Computed values

Compound & Symmetry & Case & Functional & Remark & Result \\
\hline
Hf2SnS5Se & Cm & sheet, 2 layers & r2SCAN+D3(BJ) & - & mean distance to the nearest neighbour 2.551 Å; height between the outermost atoms 9.224 Å; mean spacing of the layers 6.032 Å \\
monoclinic TeSe$_3$O$_8$ & C2 & - & MACE-MPA-0 (machine-learned potential) & - & volume 15.8 Å³/atom \\
monoclinic Ta$_5$Nb$_2$MoC$_8$ & C2/m & Sc$_{Ta}$ center (site 1 of 4), site fraction 1/10 & r2SCAN meta-GGA & - & density of states within about 0.4 eV of the Fermi level 0.314 states/eV per atom \\
Pt3Cu2Al3 & P4mm & neutral Al vacancy (next to 4 Al, 4 Cu and 4 Pt), 32-atom cell, from the pure elements & TM & doubtful: it includes the strain energy of another functional's geometry & formation energy 1.99 eV \\
tetragonal NbRu$_2$RhAl$_2$ & P4mm & - & MACE-MPA-0 (machine-learned potential) & - & formation energy -0.66 eV/atom \\
triclinic HfZr$_{17}$Zn$_3$N$_3$ & P1 & - & r2SCAN meta-GGA & - & density of states within about 0.4 eV of the Fermi level 0.765 states/eV per atom \\
Mg2MnSe3 & Imm2 & (100) surface, 6.3 Å film & optPBE-vdW & not the ground state & ionization potential 5.39 eV \\
monoclinic Hg$_3$ZrSe$_2$Cl$_6$ & P2$_1$/c & Ga$_{Hg}$ center (site 1 of 2), 8.33% Ga substitution & r2SCAN+D3(BJ) & - & lattice constant a 6.568 Å; lattice constant b 7.466 Å; lattice constant c 13.32 Å; change in volume per atom 0.073 % \\
gamma-MnSe & - & (10$\bar{1}$0) surface, 3.6 Å thin film & GGA-PBEsol & not the ground state & ionization potential 4.27 eV \\
tetragonal Cs$_3$H$_2$F & I4/mmm & - & HSE06 hybrid DFT & - & calculated smallest direct gap 3.655 eV \\
D019 Fe$_3$Ga & - & Mg$_{Fe}$ center, site fraction 1/18 & MACE-MPA-0 (machine-learned potential) & - & substitution energy 0.47 eV \\
orthorhombic Mg$_3$Au$_2$In & Pmc2$_1$ & Zn$_{In}$ center, site fraction 1/4 & vdW-DF2 & - & density of states within about 0.4 eV of the Fermi level 0.307 states/eV per atom \\